MnTiSc3P5 (P-3m1, no. 164) by r2SCAN+rVV10 → total magnetic moment per atom 0.00 μB/atom